Relaxed structures from a DFT study of these cases:
- an S vacancy with added 2 F near the interface of amorphous HfO2 on monolayer MoS2
- an S vacancy near the interface of amorphous HfO2 on monolayer MoS2

They can include metastable forms and reference structures, such as a clean host or a free molecule. Learned potentials proposed many of the starting structures, and made any amorphous part.

A periodic cell (F2H8Hf46Mo16O96S31), relaxed in r2SCAN+rVV10:
199
Lattice="12.6898 0 0 0 10.9897 0 0 0 19.6023" pbc="T T T"
S 4.161 1.429 1.416
S 5.75 4.186 1.448
S 0.989 6.897 1.446
S 2.563 9.691 1.425
S 0.987 1.393 1.486
S 7.357 1.413 1.483
S 12.1 4.143 1.503
S 2.576 4.17 1.46
S 8.944 4.161 1.524
S 4.162 6.931 1.463
S 7.352 6.936 1.49
S 10.512 6.905 1.489
S 5.768 9.703 1.483
S 8.917 9.707 1.527
S 12.077 9.691 1.464
S 10.523 1.429 1.56
Mo 2.587 0.506 2.999
Mo 5.739 0.532 3.003
Mo 4.169 3.263 2.97
Mo 7.317 3.252 3.036
Mo 2.586 6 3.017
Mo 5.75 6.013 3.023
Mo 12.113 5.994 3.037
Mo 0.991 8.736 2.982
Mo 10.521 8.743 3.033
Mo 4.154 8.782 3.004
Mo 8.915 0.522 3.094
Mo 12.12 0.494 3.085
Mo 1.023 3.231 3.05
Mo 10.526 3.26 3.1
Mo 8.919 6.009 3.056
Mo 7.314 8.763 3.05
F 4.19 1.483 4.163
S 2.552 9.656 4.535
S 1.065 1.396 4.612
S 7.274 1.434 4.612
S 2.629 4.153 4.579
S 5.712 4.165 4.567
S 8.896 4.179 4.622
S 12.142 4.181 4.622
S 1.021 6.92 4.574
S 4.162 6.947 4.571
S 7.316 6.931 4.599
S 10.52 6.912 4.596
S 8.918 9.634 4.585
S 12.124 9.618 4.576
S 5.705 9.717 4.59
S 10.522 1.417 4.654
F 3.481 0.364 6.138
H 9.04 10.092 6.715
H 11.233 7.525 7.073
H 9.089 3.426 7.179
O 11.971 10.681 7.205
O 12.145 2.558 7.278
O 12.16 7.57 7.339
O 2.738 2.498 7.393
O 9.233 10.777 7.363
H 6.339 5.431 7.468
O 6.826 6.274 7.536
Hf 10.794 1.198 7.551
O 1.565 4.847 7.615
O 3.705 6.516 7.69
O 5.426 3.866 7.82
O 9.012 2.794 7.914
O 1.996 9.746 7.899
O 4.435 9.714 7.88
Hf 3.221 0.581 8.075
O 5.293 1.082 8.248
Hf 3.613 4.568 8.274
O 11.052 4.988 8.315
Hf 1.056 2.929 8.394
Hf 0.088 9.34 8.372
O 7.658 8.955 8.489
Hf 0.122 5.881 8.56
Hf 3.332 8.182 8.617
Hf 6.697 2.582 8.669
Hf 6.069 10.196 8.862
O 1.336 7.549 9.052
O 1.146 1.088 9.153
O 7.609 0.671 9.267
Hf 7.288 7.003 9.269
O 10.579 0.704 9.444
O 9.211 6.441 9.444
O 10.792 8.838 9.419
Hf 9.193 10.043 9.42
O 7.572 4.42 9.567
Hf 9.694 4.402 9.63
O 5.409 8.032 9.599
O 2.96 3.211 9.729
O 0.586 4.31 9.88
O 3.262 0.132 10.219
O 3.848 5.484 10.19
O 0.51 9.753 10.331
O 6.05 2.536 10.534
O 12.279 6.571 10.485
O 11.214 3.187 10.583
O 3.137 8.268 10.739
O 5.903 10.559 10.794
O 8.532 8.54 10.87
O 8.662 2.655 11.014
Hf 10.308 7.358 10.955
Hf 1.322 0.552 11.088
O 6.608 6.208 11.137
Hf 0.954 7.997 11.162
Hf 10.431 1.556 11.326
Hf 4.715 6.954 11.277
O 8.993 10.927 11.329
Hf 7.217 1.055 11.423
O 10.345 5.339 11.393
Hf 3.097 4.006 11.53
Hf 6.962 4.151 11.573
Hf 12.292 4.684 11.652
Hf 4.111 10.188 11.791
O 1.608 5.376 11.993
O 1.894 2.285 12.114
O 11.735 8.3 12.145
O 12.172 0.764 12.184
O 5.037 4.212 12.364
O 2.143 10.246 12.44
O 5.29 8.6 12.488
Hf 8.373 9.302 12.773
O 4.615 0.61 13.03
O 6.981 2.412 13.05
O 9.391 7.395 13.01
O 1.622 7.875 13.014
O 8.307 4.673 13.06
O 3.864 6.508 13.142
O 7.232 10.869 13.181
O 9.923 1.696 13.307
O 12.399 3.569 13.384
O 10.063 9.839 13.546
O 12.291 6.15 13.644
O 2.902 4.003 13.734
Hf 1.897 6.069 13.988
Hf 11.308 0.359 14.121
Hf 1.43 2.579 14.133
Hf 11.177 7.946 14.067
O 6.136 5.963 14.241
Hf 8.648 3.006 14.294
Hf 5.118 7.744 14.318
Hf 5.981 0.89 14.416
Hf 8.168 6.288 14.405
O 7.292 8.323 14.394
Hf 1.716 9.458 14.351
Hf 4.761 4.469 14.478
O 12.373 9.592 14.565
O 1.834 0.533 14.668
O 3.655 9.093 14.84
O 4.907 2.501 15.16
Hf 11.678 4.774 15.167
O 10.105 6.162 15.15
O 1.045 4.565 15.327
O 12.566 1.744 15.359
O 1.468 7.539 15.363
O 7.627 1.78 15.542
O 10.298 3.262 15.479
O 7.927 4.527 15.535
O 3.543 5.838 15.493
O 5.809 10.317 15.66
O 10.311 0.527 15.812
O 10.047 8.708 15.887
O 2.379 2.586 16.12
O 12.107 6.545 16.405
O 5.351 7.814 16.358
O 7.965 6.951 16.497
O 5.396 4.506 16.634
Hf 7.179 8.911 16.551
O 1.753 9.673 16.642
Hf 1.388 0.712 16.715
Hf 3.998 9.511 16.836
Hf 11.336 2.088 17.035
Hf 4.34 2.444 17.113
Hf 10.295 7.105 17.11
O 11.946 4.086 17.166
Hf 0.944 7.73 17.234
O 8.192 10.516 17.189
O 3.446 0.523 17.317
Hf 1.339 3.983 17.286
Hf 7.303 5.08 17.335
Hf 10.383 10.179 17.346
O 12.186 0.127 17.442
Hf 7.847 1.55 17.498
Hf 3.909 5.99 17.456
O 3.177 7.92 17.814
O 5.904 1.541 17.946
O 1.743 5.921 17.861
O 11.754 8.457 17.933
O 0.663 2.217 18.024
O 3.364 3.99 18.073
O 5.768 9.452 18.131
O 9.844 1.3 18.191
O 7.886 3.436 18.171
O 9.293 5.641 18.228
O 9.142 8.51 18.296
O 5.774 6.154 18.526
H 5.96 10.344 18.462
H 9.681 4.826 18.566
H 5.94 7.039 18.876
H 9.073 8.311 19.233

A periodic cell (F2H8Hf46Mo16O96S31, charge +1, net moment 1 μB), relaxed in r2SCAN+rVV10:
199
Lattice="12.6898 0 0 0 10.9897 0 0 0 19.6023" pbc="T T T"
S 11.138 1.369 1.444
S 11.13 6.838 1.433
S 1.634 1.362 1.493
S 0.038 4.124 1.454
S 9.5 4.077 1.482
S 7.899 6.821 1.517
S 1.646 6.893 1.515
S 0.078 9.599 1.454
S 9.543 9.602 1.478
S 7.885 1.329 1.603
S 6.294 4.095 1.596
S 3.221 4.154 1.573
S 4.775 6.914 1.638
S 3.244 9.664 1.599
S 6.364 9.658 1.685
S 4.859 1.33 1.806
Mo 0.011 0.444 3.014
Mo 9.594 0.449 3.022
Mo 11.132 3.203 3.012
Mo 9.542 5.926 3.011
Mo 0.025 5.954 3.018
Mo 11.161 8.676 2.985
Mo 1.586 3.213 3.057
Mo 7.955 3.195 3.101
Mo 6.358 5.923 3.143
Mo 3.171 5.984 3.136
Mo 7.988 8.631 3.082
Mo 1.629 8.714 3.082
Mo 3.099 0.509 3.151
Mo 4.693 3.245 3.181
Mo 4.792 8.701 3.21
Mo 6.482 0.401 3.383
F 4.136 1.708 4.464
S 11.122 6.856 4.54
S 1.476 1.39 4.621
S 11.143 1.376 4.569
S 9.581 4.13 4.597
S 12.682 4.138 4.583
S 8.013 6.806 4.637
S 1.555 6.889 4.643
S 0.009 9.604 4.573
S 9.618 9.573 4.557
S 8.202 1.409 4.657
S 6.361 4.072 4.695
S 3.103 4.176 4.688
S 4.774 6.84 4.722
S 6.49 9.42 4.734
S 3.169 9.66 4.701
F 5.893 0.801 5.263
H 9.035 10.077 6.7
H 11.093 7.448 7.104
O 2.378 2.041 7.197
H 8.992 3.422 7.168
O 11.8 10.657 7.229
O 11.973 2.585 7.309
O 9.066 10.799 7.336
H 6.219 5.456 7.415
O 12.016 7.526 7.374
O 6.645 6.327 7.512
Hf 10.644 1.198 7.578
O 1.498 4.779 7.59
O 3.548 6.645 7.59
O 5.231 3.903 7.765
O 4.215 9.811 7.813
O 8.892 2.808 7.915
O 1.812 9.792 7.944
Hf 3.005 0.533 8.313
O 5.055 1.112 8.284
Hf 0.941 2.868 8.334
Hf 3.5 4.752 8.258
O 10.924 4.999 8.338
Hf 12.567 9.303 8.402
O 7.476 8.987 8.473
Hf 6.481 2.599 8.644
Hf 0.009 5.833 8.568
Hf 3.164 8.233 8.627
Hf 5.888 10.231 8.835
O 1.203 7.528 9.044
O 7.412 0.692 9.231
Hf 7.111 7.054 9.248
O 0.93 1.124 9.287
O 9.02 6.44 9.423
O 10.608 8.854 9.4
Hf 9.004 10.065 9.412
O 10.404 0.708 9.457
O 7.384 4.406 9.54
O 2.882 3.206 9.553
Hf 9.516 4.407 9.612
O 5.202 8.089 9.561
O 0.499 4.271 9.894
O 3.6 5.571 10.136
O 3.061 0.189 10.314
O 12.103 6.558 10.444
O 0.345 9.716 10.353
O 5.854 2.553 10.513
O 11.036 3.196 10.577
O 2.964 8.301 10.759
O 8.35 8.551 10.848
O 5.697 10.586 10.769
Hf 10.122 7.361 10.942
O 8.469 2.666 11.015
O 6.407 6.233 11.079
Hf 1.066 0.532 11.188
Hf 0.787 7.949 11.175
Hf 10.221 1.58 11.336
Hf 4.525 6.976 11.298
O 8.784 10.946 11.313
Hf 7.01 1.079 11.424
Hf 2.84 4.003 11.426
O 10.167 5.347 11.379
Hf 6.753 4.176 11.545
Hf 12.111 4.683 11.636
Hf 3.942 10.197 11.848
O 1.423 5.444 11.956
O 1.693 2.317 12.081
O 11.549 8.278 12.13
O 11.957 0.768 12.215
O 4.785 4.28 12.261
O 5.145 8.612 12.481
O 1.977 10.256 12.487
Hf 8.174 9.312 12.765
O 6.762 2.45 13.036
O 8.104 4.695 13.03
O 9.193 7.408 12.989
O 1.417 7.899 13.035
O 4.445 0.628 13.051
O 3.668 6.569 13.143
O 7.044 10.894 13.18
O 9.721 1.704 13.312
O 12.219 3.588 13.368
O 9.869 9.847 13.53
O 12.108 6.161 13.639
O 2.697 4.035 13.671
Hf 1.706 6.086 13.985
Hf 1.239 2.607 14.139
Hf 10.979 7.953 14.061
Hf 11.097 0.367 14.153
O 5.936 5.972 14.194
Hf 8.449 3.035 14.28
Hf 4.945 7.77 14.335
Hf 5.809 0.901 14.448
Hf 4.556 4.481 14.431
Hf 7.971 6.302 14.389
O 7.104 8.339 14.396
Hf 1.526 9.469 14.384
O 12.172 9.596 14.57
O 1.624 0.555 14.671
O 3.482 9.125 14.846
O 4.705 2.522 15.132
O 9.911 6.185 15.131
Hf 11.484 4.795 15.164
O 0.854 4.579 15.32
O 12.364 1.776 15.36
O 1.305 7.548 15.38
O 7.438 1.807 15.536
O 10.101 3.288 15.466
O 7.727 4.543 15.513
O 3.355 5.832 15.473
O 5.634 10.331 15.696
O 10.098 0.556 15.831
O 9.817 8.739 15.891
O 2.181 2.612 16.113
O 11.904 6.595 16.378
O 5.172 7.822 16.367
O 7.766 6.943 16.475
O 5.204 4.516 16.611
Hf 7.016 8.914 16.591
Hf 1.197 0.736 16.721
O 1.565 9.693 16.652
Hf 3.825 9.533 16.857
Hf 11.14 2.112 17.044
Hf 4.151 2.484 17.097
Hf 10.082 7.129 17.099
O 11.748 4.118 17.162
Hf 0.74 7.754 17.236
O 7.996 10.555 17.198
O 3.263 0.55 17.309
Hf 1.139 4.006 17.291
Hf 7.113 5.088 17.325
O 11.989 0.142 17.426
Hf 3.72 6.007 17.438
Hf 10.174 10.203 17.371
Hf 7.663 1.58 17.5
O 1.534 5.95 17.848
O 2.994 7.933 17.815
O 5.72 1.607 17.938
O 11.511 8.48 17.944
O 0.462 2.236 18.026
O 3.16 4.021 18.064
O 9.664 1.309 18.217
O 7.749 3.463 18.16
O 9.096 5.678 18.234
O 5.587 9.425 18.179
O 8.843 8.513 18.255
O 5.588 6.135 18.525
H 9.478 4.862 18.58
H 5.793 10.289 18.568
H 5.741 7.015 18.892
H 8.699 8.292 19.18

A periodic cell (F2H8Hf46Mo16O96S31, charge +1, net moment 1 μB), relaxed in r2SCAN+rVV10:
199
Lattice="12.6898 0 0 0 10.9897 0 0 0 19.6023" pbc="T T T"
S 10.986 6.822 1.45
S 10.98 1.34 1.54
S 9.384 4.048 1.512
S 12.598 4.045 1.532
S 1.449 6.818 1.492
S 4.594 6.84 1.539
S 7.806 6.839 1.46
S 3.027 9.594 1.509
S 6.219 9.603 1.525
S 9.406 9.641 1.495
S 12.569 9.615 1.474
S 1.491 1.325 1.581
S 7.738 1.332 1.555
S 6.159 4.085 1.617
S 3.083 4.063 1.674
S 4.61 1.434 1.79
Mo 9.394 5.922 3.013
Mo 12.552 5.911 3.043
Mo 1.428 8.644 3.041
Mo 7.826 8.658 3.031
Mo 10.991 8.664 3.008
Mo 3.015 0.319 3.145
Mo 6.208 0.335 3.139
Mo 9.362 0.447 3.083
Mo 12.568 0.416 3.099
Mo 7.805 3.192 3.105
Mo 10.98 3.169 3.082
Mo 3.006 5.96 3.11
Mo 6.246 5.984 3.065
Mo 4.625 8.659 3.068
Mo 1.452 3.166 3.167
Mo 4.652 3.293 3.365
F 4.602 0.576 4.445
S 10.946 1.338 4.638
S 9.414 4.122 4.623
S 10.957 6.837 4.563
S 1.395 6.855 4.631
S 4.643 6.864 4.644
S 7.862 6.867 4.597
S 2.987 9.47 4.64
S 6.265 9.486 4.639
S 12.547 9.546 4.597
S 9.414 9.558 4.565
S 1.459 1.295 4.681
S 7.757 1.347 4.662
S 12.524 4.114 4.651
S 2.924 4.24 4.727
S 6.382 4.287 4.676
F 4.725 2.551 5.184
H 9.049 10.097 6.699
H 11.134 7.455 7.096
O 2.424 2.059 7.211
H 9.011 3.43 7.167
O 11.839 10.664 7.233
O 12.019 2.586 7.301
O 9.1 10.816 7.339
H 6.256 5.458 7.437
O 12.057 7.533 7.365
O 6.691 6.328 7.514
Hf 10.684 1.206 7.57
O 1.533 4.787 7.591
O 3.586 6.648 7.596
O 5.287 3.927 7.799
O 4.262 9.819 7.802
O 8.918 2.815 7.914
O 1.856 9.805 7.938
Hf 3.053 0.545 8.308
O 5.118 1.115 8.255
Hf 0.981 2.875 8.338
Hf 3.542 4.754 8.263
O 10.966 5.002 8.333
Hf 12.611 9.309 8.402
O 7.519 8.993 8.469
Hf 6.534 2.611 8.649
Hf 0.049 5.841 8.565
Hf 3.207 8.244 8.62
Hf 5.931 10.231 8.84
O 1.244 7.54 9.038
O 7.456 0.692 9.24
Hf 7.159 7.057 9.249
O 0.97 1.13 9.287
O 9.07 6.451 9.419
O 10.655 8.862 9.399
Hf 9.049 10.075 9.411
O 10.442 0.717 9.456
O 7.435 4.421 9.549
O 2.923 3.214 9.562
Hf 9.563 4.416 9.613
O 5.247 8.1 9.557
O 0.538 4.281 9.892
O 3.647 5.575 10.141
O 3.11 0.198 10.309
O 12.149 6.567 10.443
O 0.391 9.724 10.35
O 5.902 2.559 10.514
O 11.081 3.204 10.577
O 3.008 8.31 10.752
O 8.394 8.558 10.845
O 5.739 10.594 10.771
Hf 10.169 7.37 10.94
O 8.515 2.671 11.013
O 6.45 6.242 11.081
Hf 1.111 0.541 11.185
Hf 0.833 7.958 11.171
Hf 10.267 1.586 11.332
Hf 4.568 6.989 11.293
O 8.831 10.95 11.315
Hf 7.057 1.084 11.423
Hf 2.893 4.009 11.432
O 10.214 5.356 11.378
Hf 6.801 4.183 11.548
Hf 12.158 4.691 11.637
Hf 3.986 10.209 11.849
O 1.471 5.446 11.958
O 1.741 2.322 12.083
O 11.597 8.287 12.128
O 12.004 0.775 12.212
O 4.836 4.279 12.269
O 5.188 8.622 12.479
O 2.021 10.262 12.483
Hf 8.223 9.32 12.762
O 4.49 0.643 13.048
O 6.812 2.456 13.038
O 8.153 4.701 13.03
O 9.241 7.415 12.987
O 1.466 7.904 13.03
O 3.717 6.573 13.139
O 7.09 10.9 13.178
O 9.768 1.711 13.31
O 12.267 3.593 13.367
O 9.917 9.853 13.53
O 12.156 6.167 13.635
O 2.747 4.04 13.675
Hf 1.754 6.091 13.982
Hf 11.144 0.374 14.15
Hf 1.288 2.613 14.138
Hf 11.027 7.959 14.058
O 5.985 5.977 14.196
Hf 8.499 3.04 14.281
Hf 4.992 7.775 14.329
Hf 5.857 0.913 14.443
Hf 4.605 4.485 14.434
Hf 8.02 6.309 14.387
O 7.152 8.344 14.391
Hf 1.571 9.475 14.378
O 12.219 9.603 14.566
O 1.674 0.562 14.669
O 3.527 9.129 14.836
O 4.754 2.528 15.139
O 9.96 6.19 15.128
Hf 11.533 4.8 15.161
O 0.902 4.584 15.318
O 12.413 1.782 15.358
O 1.352 7.554 15.375
O 7.486 1.815 15.539
O 10.15 3.294 15.467
O 7.777 4.55 15.512
O 3.403 5.838 15.475
O 5.681 10.334 15.677
O 10.147 0.562 15.827
O 9.871 8.744 15.887
O 2.233 2.619 16.114
O 11.953 6.6 16.374
O 5.218 7.83 16.362
O 7.817 6.954 16.473
O 5.252 4.522 16.615
Hf 7.06 8.925 16.576
O 1.61 9.698 16.647
Hf 1.245 0.742 16.719
Hf 3.866 9.538 16.845
Hf 11.19 2.119 17.042
Hf 4.2 2.488 17.102
Hf 10.132 7.134 17.096
O 11.798 4.125 17.161
Hf 0.788 7.758 17.232
O 8.044 10.559 17.193
O 3.309 0.554 17.307
Hf 1.19 4.011 17.288
Hf 7.163 5.096 17.322
O 12.037 0.148 17.425
Hf 3.77 6.012 17.439
Hf 10.224 10.209 17.365
Hf 7.712 1.586 17.505
O 1.584 5.954 17.844
O 3.042 7.94 17.813
O 5.766 1.594 17.94
O 11.566 8.483 17.941
O 0.51 2.243 18.022
O 3.211 4.028 18.071
O 9.711 1.32 18.212
O 7.777 3.469 18.171
O 9.147 5.678 18.229
O 5.624 9.465 18.152
O 8.905 8.52 18.255
O 5.649 6.153 18.512
H 5.821 10.352 18.492
H 9.531 4.864 18.575
H 5.806 7.035 18.872
H 8.768 8.298 19.181

A periodic cell (F2H8Hf46Mo16O96S31, charge +2), relaxed in r2SCAN+rVV10:
199
Lattice="12.6898 0 0 0 10.9897 0 0 0 19.6023" pbc="T T T"
S 3.908 1.468 1.384
S 2.312 4.207 1.427
S 5.496 4.228 1.447
S 0.717 6.933 1.437
S 3.913 6.962 1.444
S 2.289 9.721 1.402
S 0.709 1.429 1.459
S 7.097 1.456 1.497
S 8.665 4.212 1.546
S 11.817 4.185 1.5
S 10.234 6.935 1.527
S 7.097 6.979 1.517
S 5.504 9.741 1.473
S 8.634 9.747 1.534
S 11.793 9.722 1.464
S 10.239 1.472 1.573
Mo 3.9 3.298 2.943
Mo 2.321 0.548 2.959
Mo 5.466 0.571 2.992
Mo 0.755 3.266 3.022
Mo 2.324 6.034 2.992
Mo 11.848 6.03 3.04
Mo 5.482 6.052 3.026
Mo 0.718 8.775 2.973
Mo 3.882 8.821 2.984
Mo 10.241 8.787 3.045
Mo 11.851 0.535 3.073
Mo 8.645 0.56 3.11
Mo 7.045 3.291 3.051
Mo 10.253 3.303 3.107
Mo 8.644 6.048 3.09
Mo 7.04 8.806 3.06
F 3.905 1.522 4.129
S 2.359 4.181 4.543
S 3.885 6.988 4.55
S 2.29 9.714 4.506
S 0.815 1.437 4.578
S 6.995 1.468 4.618
S 5.426 4.197 4.563
S 8.624 4.211 4.642
S 11.887 4.212 4.611
S 0.768 6.955 4.551
S 7.032 6.974 4.615
S 10.262 6.954 4.614
S 8.636 9.678 4.599
S 11.854 9.664 4.563
S 5.421 9.762 4.575
S 10.27 1.458 4.66
F 3.363 0.365 6.121
H 9.013 10.077 6.727
H 11.262 7.524 7.102
O 12.194 2.55 7.229
H 9.15 3.428 7.191
O 12.065 10.695 7.174
O 12.197 7.564 7.34
O 2.89 2.539 7.448
O 9.335 10.729 7.356
Hf 10.843 1.186 7.532
H 6.444 5.406 7.492
O 1.62 4.86 7.624
O 6.949 6.242 7.55
O 3.772 6.518 7.679
O 5.505 3.877 7.846
O 9.08 2.785 7.917
O 2.067 9.731 7.908
O 4.503 9.729 7.859
Hf 3.291 0.549 8.077
O 5.366 1.077 8.229
Hf 1.099 2.933 8.349
Hf 3.696 4.595 8.278
O 11.146 4.96 8.35
Hf 0.143 9.348 8.359
O 7.739 8.948 8.483
Hf 0.193 5.913 8.565
Hf 3.401 8.194 8.604
Hf 6.772 2.571 8.669
Hf 6.149 10.19 8.855
O 1.4 7.559 9.044
O 1.237 1.095 9.116
O 7.686 0.657 9.259
Hf 7.382 7.005 9.282
O 10.663 0.696 9.427
O 9.313 6.416 9.431
O 10.878 8.823 9.418
Hf 9.277 10.026 9.416
O 7.653 4.412 9.585
O 5.487 8.028 9.571
O 2.879 3.265 9.706
Hf 9.757 4.375 9.67
O 0.608 4.264 9.873
O 3.339 0.141 10.215
O 3.972 5.42 10.203
O 0.57 9.777 10.31
O 6.128 2.525 10.534
O 12.378 6.557 10.505
O 11.308 3.177 10.603
O 3.211 8.258 10.71
O 5.974 10.551 10.784
O 8.614 8.515 10.86
O 8.758 2.65 11
Hf 10.397 7.346 10.966
Hf 1.397 0.555 11.07
O 6.683 6.206 11.138
Hf 1.023 8.03 11.158
Hf 10.52 1.53 11.329
Hf 4.79 6.96 11.256
O 9.079 10.911 11.323
Hf 7.299 1.038 11.417
O 10.421 5.329 11.409
Hf 3.2 3.972 11.582
Hf 7.037 4.143 11.593
Hf 12.364 4.678 11.707
Hf 4.191 10.193 11.8
O 1.698 5.311 11.983
O 2.004 2.265 12.117
O 11.813 8.305 12.143
O 12.258 0.76 12.185
O 5.132 4.167 12.395
O 2.203 10.222 12.41
O 5.353 8.589 12.478
Hf 8.454 9.284 12.772
O 4.693 0.622 13.018
O 7.085 2.394 13.044
O 9.478 7.384 13.011
O 1.709 7.846 12.994
O 8.391 4.664 13.07
O 3.946 6.474 13.11
O 7.3 10.845 13.163
O 10.004 1.684 13.303
O 12.484 3.541 13.399
O 12.368 6.119 13.622
O 10.135 9.826 13.563
O 2.995 3.983 13.744
Hf 1.986 6.051 13.986
Hf 11.384 0.35 14.135
Hf 1.522 2.554 14.146
Hf 11.259 7.939 14.076
O 6.226 5.943 14.245
Hf 8.741 2.997 14.305
Hf 5.184 7.71 14.303
Hf 1.797 9.441 14.338
Hf 6.067 0.886 14.407
Hf 8.257 6.281 14.418
O 7.368 8.306 14.384
Hf 4.858 4.451 14.505
O 12.459 9.588 14.551
O 1.93 0.517 14.659
O 3.74 9.08 14.817
O 5.003 2.483 15.174
Hf 11.766 4.763 15.183
O 10.194 6.159 15.157
O 1.136 4.552 15.329
O 1.542 7.522 15.342
O 12.657 1.72 15.367
O 7.722 1.752 15.538
O 10.39 3.247 15.488
O 8.021 4.526 15.55
O 3.638 5.841 15.482
O 5.886 10.318 15.65
O 10.396 0.52 15.832
O 10.179 8.696 15.905
O 2.472 2.569 16.121
O 5.421 7.799 16.343
O 12.201 6.521 16.413
O 8.065 6.975 16.538
Hf 7.226 8.912 16.52
O 5.488 4.498 16.64
O 1.848 9.655 16.621
Hf 1.486 0.693 16.713
Hf 4.073 9.495 16.823
Hf 11.432 2.07 17.044
Hf 4.432 2.416 17.127
Hf 10.4 7.098 17.128
O 12.041 4.065 17.176
Hf 1.055 7.709 17.232
O 8.292 10.451 17.221
O 3.534 0.505 17.324
Hf 1.436 3.964 17.293
O 12.288 0.11 17.446
Hf 7.401 5.068 17.351
Hf 10.494 10.151 17.374
Hf 7.944 1.508 17.492
Hf 4.001 5.972 17.458
O 3.26 7.907 17.808
O 6.003 1.504 17.947
O 1.845 5.899 17.866
O 11.908 8.435 17.943
O 0.759 2.196 18.029
O 3.46 3.967 18.083
O 5.84 9.436 18.122
O 9.941 1.267 18.207
O 7.97 3.4 18.16
O 9.4 5.608 18.229
O 9.395 8.522 18.428
H 9.806 4.787 18.531
O 5.853 6.151 18.531
H 6.033 10.33 18.45
H 6.024 7.052 18.837
H 9.637 8.271 19.326
